| Crystal | Space group | Method | Bulk modulus [GPa] |
|---|---|---|---|
| AlMoRh$_{2}$ | P4/mmm | r2SCAN | 252 |